r2SCAN on r2SCAN+rVV10 geometries gives a surface Ru atom (bonded to H and 9 Ru, and to 2 B of the adsorbate; level with the adsorbate-free surface's top heavy atom) beside reacted B2H6 (split into B2H5 (on Ru) and H (on Ru)) on uncovered (0001) face of ruthenium (coverage 0.99 per nm²) (remark: other products may be lower) a Bader charge of Ru (ground state) of -0.01 e and a Bader charge of Ru (with the core hole, counting its charge) of -0.33 e.